AM05 predicts that the (11-20) face of ordered Si0.5Ge0.25Sn0.25 (P3m1) (slab thickness 4.1 Å, H-passivated) has an ionization potential (IP) of 5.31 eV.
r²SCAN predicts that Cd2Mg2STe3 (Pmm2) has an a-axis length of 4.489 angstrom, a cell parameter along the b axis of 8.998 angstrom and a cell length c of 6.240 angstrom.
HSE06 predicts that Ge_Si⁰ in ordered Ge0.75Si0.25 (R3m) (28-atom host supercell) has a calculated largest energy gap near the Fermi level of 1.183 eV and a calculated gap between the highest occupied and lowest unoccupied levels of 1.183 eV.
PBEsol gives C_N (next to 5 Mo and 1 W) in ordered W0.25Mo0.75N (Fmm2) (1 of 12 replaced) a substitution energy of 0.11 eV.